{"formula": "AlBNP", "sg": "P-6m2", "case": "Ti_Al center, 1 of 9 replaced", "xc": "r2SCAN+rVV10", "remark": "doubtful: the moment doesn't fit the electron count, so bands are partly filled on this k-mesh", "total spin moment per cell [μ_B]": 0.556, "highest spin magnetic moment among all atomic sites [μ_B]": 0.051}